Calculated properties

Q: What does DFT (r2SCAN) give for Mg2NiRh (P4/mmm)?
A: The nearest neighbours (Mg–Ni) is 2.64 Å and the nearest neighbours (Mg–Rh) is 2.64 Å.

Q: What does DFT (r2SCAN) give for CsKSeO3 (#164)?
A: The formation energy is -1.61 eV per atom.

Q: What does DFT (r2SCAN) give for Ca2Pd4Ge3As (#115)?
A: The calculated band gap is 0.00 eV.

Q: What does DFT (r2SCAN) give for BaLaAu4 (#119)?
A: The mean Bader basin volume (Ba) is 25.3 Å³, the mean Bader basin volume (La) is 23.8 Å³ and the mean Bader basin volume (Au) is 28.2 Å³.

Q: What does DFT (r2SCAN) give for Fe5C2 (#15)?
A: The nearest neighbours (Fe–C) is 1.99 Å.

Task: estimate the DFT (r2SCAN) result for Y2IrGa (#123).
Answer: permittivity at 633 nm (ε1) 2.0 and permittivity at 633 nm (ε2) 14

Q: What does r²SCAN+rVV10 give for K3Tl4InI8 (#166)?
A: The field gradient Vzz (K) is 0.034 ×10²¹ V/m², the field gradient's asymmetry (K) is 0.59, the quadrupole coupling size (K) is 0.049 MHz, the highest NQR line (K) is 0.026 MHz, the field gradient Vzz (In) is -0.067 ×10²¹ V/m² and the field gradient's asymmetry (In) is 0.00.

Q: What does hybrid DFT (HSE06) give for BaCaBi4O8 (R3m)?
A: The calculated least direct gap is 2.62 eV, the calculated band gap with spin-orbit coupling is 1.73 eV and the calculated least direct gap with spin-orbit coupling is 2.22 eV.

Task: estimate the DFT (r2SCAN) result for BaSrCuO3 (#12).
Answer: gap slope with pressure 1.9 meV/GPa, calculated gap slope with log volume -0.19 eV, calculated least direct gap slope with log volume -0.19 eV, log moment slope with log volume 0.08 and hydrostatic bulk modulus 98.1 GPa

Q: What does DFT (r2SCAN) give for Ca2MgPd4Si3 (#115)?
A: The states at the Fermi level per eV per atom of its element (Ca 3d) is 0.44, the states at the Fermi level per eV per atom of its element (Pd 4d) is 0.27 and the states at the Fermi level per eV per atom of its element (Si 3p) is 0.70.

Task: estimate the r²SCAN+rVV10 result for ordered KHg0.5Zn0.5Br3 (#146).
Answer: energy above hull 78 meV/atom, cohesive energy 2.52 eV/atom, density 4.21 g/cm³ and formation energy with spin-orbit coupling -1.201 eV/atom

Q: What does r²SCAN+rVV10 give for LaAg2Br5 (C2/c)?
A: The formation energy is -1.29 eV per atom.

Q: What does r²SCAN + spin-orbit coupling give for Rb2CdH4 (#62)?
A: The valence spin splitting is 0.00 meV, the valence spin splitting coefficient α is 0.00 eV Å, the conduction spin splitting is 0.00 meV and the conduction spin splitting coefficient α is 0.00 eV Å.

Task: estimate the DFT (r2SCAN) result for ScRu2Sn (#123).
Answer: electrons per atom (filled shells, Sn 5p) 2.6 and band centre from the Fermi level (filled shells, Sn 5p) -3.74 eV

Q: What does DFT (r2SCAN) give for Li5PtO5 (C2/m)?
A: The mean spins with what they induce (Pt) is 0.99 μB.

Task: estimate the DFT (r2SCAN) result for Ti3NbGa2 (#164).
Answer: formation energy -0.47 eV per atom

Task: estimate the r²SCAN+rVV10 result for C20H20Br4O8 (#2).
Answer: mean Bader basin volume (C) 8.5 Å³, mean Bader basin volume (H) 5.9 Å³, mean Bader basin volume (O) 15.8 Å³ and mean Bader basin volume (Br) 36.9 Å³

Task: estimate the DFT (r2SCAN) result for Zr2Nb4C3Sb3 (#15).
Answer: electrons per atom (filled shells, Sb 5s) 1.5, band centre from the Fermi level (filled shells, Sb 5s) -10.11 eV, electrons per atom (filled shells, Sb 5p) 3.5 and band centre from the Fermi level (filled shells, Sb 5p) -3.63 eV

Q: What does DFT (r2SCAN) give for VRu3Si2 (#123)?
A: The permittivity at 633 nm (ε1) is 15 and the permittivity at 633 nm (ε2) is 21.

Task: estimate the DFT (r2SCAN) result for IrInGe (Pnma).
Answer: quadrupole coupling size (Ge) 19.2 MHz and highest NQR line (Ge) 3.09 MHz

Q: What does DFT (r2SCAN) give for ScZnGa5 (P4/mmm)?
A: The quadrupole coupling size (Zn) is 2.19 MHz and the highest NQR line (Zn) is 0.657 MHz.

Q: What does r²SCAN+rVV10 give for Rb3UNp3S8 (R-3m)?
A: The formation energy is -1.90 eV per atom.

Task: estimate the DFT (r2SCAN) result for TiFeGe (#62).
Answer: states at the Fermi level per eV per atom of its element (Ti 3d) 0.40, states at the Fermi level per eV per atom of its element (Fe 3d) 0.27, states at the Fermi level per eV per atom of its element (Ge 4s) 0.002 and states at the Fermi level per eV per atom of its element (Ge 4p) 0.050

Q: What does DFT (r2SCAN) give for Pt2Ag5 (#12)?
A: The absorption of a small sphere in water (400 to 700 nm) is 21 μm²/μm³ and the absorption of a small sphere in water (700 to 1350 nm) is 4.9 μm²/μm³.